compound & symmetry & case & theory & result \\
\hline
ZrSiO$_4$ & I4$_1$/amd & +2% biaxial strain in the (110) plane & rigid-ion Morse (force field) & elastic strain energy 9.212 meV atom⁻¹; average in-plane stress (tensile positive) 6.590 GPa \\
InB$_6$N$_4$As$_3$ & Imm2 & -0.8% biaxial strain in the (010) plane & PBEsol & volume per atom 10.0 Å³/atom \\
L12 GaFe$_3$ & - & spins 120° order & PBEsol & average nearest-neighbor distance 2.544 angstrom \\
In$_8$Rh$_4$Co$_2$SrBa & P2/m & - & PBEsol & K$_0$ 74 GPa \\
CrGeF$_4$ & C2/c & at 3 GPa & HISS & theoretical electronic band gap 4.06 eV \\
AuAgK$_2$Te$_2$ & P$\bar{6}$m2 & - & r²SCAN+D3(BJ)-ATM & theoretical electronic band gap 0.00 eV \\
Mo$_4$Ta$_3$Hf & P4/mmm & - & PET-OMat-S (machine-learned potential) & elastic stiffness coefficient c$_{44}$ 34.51 GPa; VRH Poisson's ratio 0.389; v$_L$ (polycrystal) 4.478 km s⁻¹; transverse elastic wave velocity in the polycrystal 1.906 km s⁻¹; Debye temperature from elastic wave velocities 248.8 K \\
Tl$_3$Ti$_2$ & Fdd2 & - & r²SCAN & mass per unit volume 10.95 g/cm³; average nearest-neighbor distance 2.919 angstrom; a 10.78 angstrom; b 14.43 angstrom; cell parameter along the c axis 5.529 angstrom; avg. NN distance at the Tl site (12 neighbors) 3.145 angstrom \\